Simulation summary

With r2SCAN meta-GGA, we obtain for rhombohedral LaPd5Sb (R-3) a K0 of 132 GPa.